ZrTi2GeO8 (Cm) / HSE / calculated E_gap: 4.07 eV